First-principles data

[DFT (r2SCAN)] InGaZnO₄ (amorphous, low density, 4.75 g/cm³), Ga atom (bonded to 4 O at 1.81 to 1.89 Å) (the highest in coupling of 4 such), defect-free, melt-quenched sample 8 (remark: such values missed their lab check; a learned potential made the glass): ⁷¹Ga quadrupolar coupling constant C_Q = 20.0 MHz, asymmetry parameter of the nuclear quadrupole interaction = 0.78
[r2SCAN+rVV10] OH-terminated α-cristobalite SiO₂(101) (4.9 single silanols/nm²), etch step (*O)SiF3 + HF(g) + NH3(g) → *OH + NH3(g) + SiF4(g) (HF breaking the last Si-O back bond, with NH3 as the proton's relay; once the site has reacted with 2 HF), cell area 1.63 nm²: d(O–H) of the new bond in the product = 0.98 Å